Computed values

Crystal  Method  Remark  Diffusion barrier of the Mn_CuV_Cu pair along [1-10] [eV]  Diffusion barrier of the Mn_CuV_Cu pair along [55-2] [eV]  E_m^[1-10] (Mn interstitial/interstitialcy) [eV]
Mn diffusion along the Σ27 (115)[1-10] symmetric tilt grain boundary in fcc Cu  GGA-PBEsol  the same calculation in r2SCAN missed its lab check  0.75  0.92  0.63